Computed values

crystal	system	functional	remark	result
an O vacancy with added 2 H near the interface of Al2O3 on Al0.25Ga0.75N(0001)	0.8 Å into the amorphous Al2O3 from interface 1, the Ga face, (0001), of Al0.25Ga0.75N against Al2O3	DFT (r2SCAN)	one site in one model; this method missed its lab check	O–H separation at charge state +2 0.976 Å; harmonic O–H stretching wavenumber in charge state +2 3567 1/cm; anharmonic O–H stretching frequency, charge state +2 3372 1/cm; harmonic vibrational frequency of the O-D stretch, charge +2 2597 1/cm; anharmonic fundamental O–²H stretch wavenumber, charge state +2 2493 1/cm
interstitial H in amorphous In-Ga-Mg oxide (In:Ga:Mg = 1:1:1)	charge 0, as a hydroxyl whose O is bonded to Mg at 2.15 Å, In at 2.26 Å, In at 2.57 Å, with the next O 2.32 Å from H	DFT (r2SCAN)	a learned potential made the glass	O-H bond length 0.973 Å; net atomic charge of H from Bader analysis 0.48 e
substitutional Cu on an In site with added H near the amorphous HfO2/amorphous In2O3 interface	within non-crystalline In2O3, 3.2 Å from interface no. 1	DFT (r2SCAN)	one site in one model; its depth differs with its charge; this method missed its lab check	O–H separation at charge state +3 0.981 Å; harmonic O–H stretching wavenumber in charge state +3 3394 1/cm; anharmonic O–H stretching frequency, charge state +3 3106 1/cm; harmonic vibrational frequency of the O-D stretch, charge +3 2471 1/cm; anharmonic fundamental O–²H stretch wavenumber, charge state +3 2319 1/cm